Calculated properties

binary-encounter-Bethe (BEB) theory on G0W0 levels//ωB97X-D3(BJ) gives gaseous InFI (name: fluoroiodoindium) (remark: not checked against measurements) a peak position of the electron-impact ionization cross section of 70 eV.
HSE06 ΔSCF on r2SCAN+rVV10 geometries gives a surface O atom (bonded to H and Si, and to Zn of the adsorbate; donating an H bond to O; 1.2 Å below the adsorbate-free surface's top heavy atom) beside the adsorbed product of the step O-H* + O-ZnMe* → (O)2Zn* + CH4 (earlier: ZnMe2 binds at O-H and loses Me as CH4) on amorphous SiO$_2$ with a surface OH density of 4.1 nm⁻² (surface concentration Γ = 0.69 nm⁻²) (remark: its lab check passed, but had no case like this; one small patch, and a learned potential made the glass; the surface is metastable, as it has a lower form; the product may have lower forms) an E$_B$(O 1s) (adsorbate-free surface E$_{vac}$ = 0, calibrated to one experimental line) of 538.64 eV and an E$_B$(O 1s) − E$_B$(substrate O 1s) of 0.47 eV.
LAK predicts that CaAg$_2$ (Imma, no. 74) (remark: not checked against measurements) has a G/A (ballistic) across (111) of 0.531 ×10¹⁵ S/m² and an average Sharvin conductance per unit area over all plane orientations of 0.495 ×10¹⁵ S/m².
DFT-PBEsol gives nickel at the coherent interface between Rh(111) and Ru(0001) (one impurity atom per 0.75 nm², near-coincidence match of 1:1 surface cells, in-plane rotation 0°, misfit accommodated by straining the ruthenium -0.6% and -0.6%) (remark: not checked against measurements; an idealized interface, with no sites tried inside the Ru) a solute segregation energy to the lowest-energy site from a substitutional site in bulk Rh (negative if bound) of -0.04 eV.
HSE06 on r2SCAN+rVV10 geometries gives polar orthorhombic (Pca21) ZrO2 ((101) film at +1% biaxial strain, uniform polarization reversal with the polar and spacer layers swapping roles) (remark: another path to the same state is lower) a calculated electronic band gap (at the transition state) of 6.05 eV.
PBEsol ΔSCF on r2SCAN+rVV10 geometries gives an N atom (in C6H18N3Ti; bonded to 2 C and Ti; accepting an H bond from O; one of 3 alike) of the adsorbed product of the step O-H* + Ti(NMe2)4 → O-Ti(NMe2)3* + HNMe2 on hydroxylated hexagonal La2O3(0001), with 10.0 OH per nm² (coverage 0.83 per nm²) (remark: not checked against measurements; one of several forms of this termination; the surface is metastable, as it has a lower form; the product may have lower forms; a little less sure, as it converged slowly) a N 1s binding energy shift relative to N bonded to 2 C and Ti in gas-phase TDMAT of -1.60 eV.
optB88-vdW//rev-vdW-DF2 gives HCN(ads) → CH(ads) + N(ads) on Al-terminated D023-ZrAl$_3$(110) (remark: the same calculation in rev-vdW-DF2 missed its lab check) an activation barrier relative to the adsorbed reactant of 0.53 eV and a transition-state level on the energy profile, with the gas-phase reactant as zero of -1.33 eV.
PBEsol on HSE06 geometries gives Cr incorporated on the Ge sublattice in tetragonal germania (charge -1, spin 3/2, about D2h symmetry, nucleus: O with 2 Ge at 1.84 Å and 1 Cr at 1.96 Å, 1.96 Å from the atom with the most spin, mean of 2 alike) an isotropic hyperfine interaction with the oxygen-17 nucleus of 4.67 MHz, a uniaxial hyperfine constant b of the oxygen-17 nucleus (A∥ = a + 2b) of -1.13 MHz, a nuclear quadrupole coupling constant of ¹⁷O of 7.15 MHz and an integrated spin magnetization in the atom's Voronoi volume of 0.027 electrons.
DFT-r2SCAN gives an O atom (bonded to 2 In and 1 Zn; to 3 In and 1 Zn without the defect; 3.60 Å from the defect) at interstitial H (charge -1; as a hydroxyl; nearest metals Zn at 2.4 Å, Zn at 2.5 Å, Zn at 2.6 Å, Zn at 2.8 Å and In at 3.3 Å) in amorphous In-Zn oxide (In:Zn = 1:1) (remark: not checked against measurements; a learned potential made the glass; it may ionize in a larger cell; metals trap two of the electrons, and in HSE06 such forms are almost never as stable as charge +1; without the cell's charged background, about 0.2 eV higher per unit of positive charge; with the core hole its sign may differ) an initial-state O 1s binding energy relative to the average for oxygen in the defect-free film of -0.24 eV and an initial-state chemical shift of the O 1s XPS binding energy from the same atom's defect-free value of 0.11 eV.
RPBE//r2SCAN+rVV10 gives the reaction O-H* + SnMe(NMe2)3 → O-SnMe(NMe2)2* + HNMe2 (first ligand exchange) on hydroxylated α-Al2O3(0001), with 15.3 bridging OH per nm² (1.37 nm² cell) (remark: r2SCAN+rVV10 missed its lab check on barriers) a reaction barrier with respect to the adsorbed initial state of 1.13 eV, an E$_{TS}$ relative to the separated reactants of 1.58 eV and a reverse barrier from the adsorbed products of 0.04 eV.
PBEsol ΔSCF on r2SCAN+rVV10 geometries gives an O atom (in C2H2F3O2; bonded to H and C) of reacted CF3COOH (turned into C2H2F3O2 (with H from the slab, on Si)) on H/Si(111) (1 ML, one H on each top Si) (surface concentration Γ = 0.87 nm⁻²) (remark: other products may be lower) an E$_B$(O 1s) (adsorbate-free surface E$_{vac}$ = 0, calibrated to one experimental line) of 538.20 eV.
DFT-r2SCAN gives diffusion of the O self-interstitial along the (100) twin boundary in monoclinic HfO2 (q = -2) (remark: this method missed its lab check; no finite-size charge correction) an E$_m$ along [010] of 0.63 eV, an E$_m$ along [001] of 0.21 eV and a lowest activation energy for migration along the boundary minus that in the bulk of -0.02 eV.